{"compound": "monoclinic HfO2", "space_group": "P2_1/c", "system": "interstitial N (N(i)), net spin 0 μB at charge +1 and 1 μB at charge 0, in a metastable form at charge +1", "method": "DFT-r2SCAN", "remark": "a lower electronic state was found; from an extrapolated curve; such values missed their lab check", "relaxation energy (charge 0, from the geometry of charge +1) [eV]": 4.42}